| Crystal | Functional | Result |
|---|---|---|
| cubic TiN(100)/cubic BP(100) | r2SCAN+rVV10 | shortest distance across 1.46 Å; interface dipole -1.84 eV |
| tetragonal V3B2(100)/tetragonal ZnF2(101) | r2SCAN+rVV10 | shortest distance across 1.92 Å; interface dipole -1.16 eV |
| cubic PbF2(111)/cubic Si(111) | r2SCAN+rVV10 | shortest distance across 1.67 Å |
| orthorhombic Si2CN4(100)/SiO2(110) (I-42d) | r2SCAN+rVV10 | shortest distance across 1.62 Å |
| hexagonal YSi2(10-10)/tetragonal BiOF(001) | r2SCAN+rVV10 | shortest distance across 2.23 Å; interface dipole 1.01 eV |
| full-Heusler Co2FeAl(110)/orthorhombic LaGaO3(001), fit 2 | r2SCAN+rVV10 | shortest distance across 1.86 Å; interface dipole 1.02 eV |
| orthorhombic CoGe2(111)/B3 BeTe(100), fit 2 | r2SCAN+rVV10 | shortest distance across 2.16 Å; interface dipole -0.532 eV |
| tetragonal Nb5Si3(110)/cubic GeTe(110) | r2SCAN+rVV10 | shortest distance across 2.40 Å; interface dipole -0.523 eV |
| Fm-3m NaCl(100) on R-3c LaAlO3(01-12) | r2SCAN+rVV10 | shortest distance across 2.24 Å |
| fcc Cu(111)/cubic SrCl2(111) | r2SCAN+rVV10 | shortest distance across 2.50 Å; interface dipole 0.755 eV |
| β-MoTe2(001)/orthorhombic AlGaN2(010) [wurtzite (10-10)] | r2SCAN+rVV10 | shortest distance across 3.07 Å; interface dipole -0.284 eV |
| face-centered cubic Pt(111)/SnSe(100) (Pnma) | r2SCAN+rVV10 | shortest distance across 2.57 Å; interface dipole 1.65 eV |
| face-centered cubic Pt(100)/cubic RbI(100) | r2SCAN+rVV10 | shortest distance across 2.70 Å; interface dipole 2.76 eV |
| cubic FeRh(100)/monoclinic Ga2O3(100) | r2SCAN+rVV10 | shortest distance across 2.10 Å; interface dipole -0.446 eV |
| hexagonal Hf3Al3C5(0001)/cubic CaS(100) | r2SCAN+rVV10 | shortest distance across 2.46 Å; interface dipole 0.827 eV |
| I4/mmm TaNi2(001) on Fm-3m MgO(100) | r2SCAN+rVV10 | shortest distance across 2.10 Å; interface dipole 2.38 eV |